Computed values

At the PET-OMat-S (machine-learned potential) level, the (110) surface of Heusler LiAg2In (Fm-3m) (9.4 Å film) shows a surface energy γ of 0.6 J/m².
According to GGA-PBEsol, As substituting for Si (site 2 of 2) in R8 Si (R-3) (6.25% As) has a unit cell dimension a of 9.445 Å, a lattice parameter c of 5.594 Å, a ⟨d⟩ from the doped site to its 4 NNs of 2.449 Å and a ΔV_atom/V_atom of 1.106 %.
At the HSEsol level, the (001) face of NiWO4 (P2/c, no. 13) (7.3 Å slab) (remark: not the ground state) shows an electron affinity χ of 4.8 eV.
According to MACE-MPA-0 (machine-learned potential), a neutral Pb vacancy in Y2Pd2Pb (P4/mbm) (30-atom cell, from the pure elements) has a formation energy E_f of 2.0 eV.